Compound  Symmetry  Functional  Volume [Å³/atom]
CsRb2ScTa2O8  #164  r2SCAN  18
Nd3Ni2B2N3  I4/mmm  PBE  14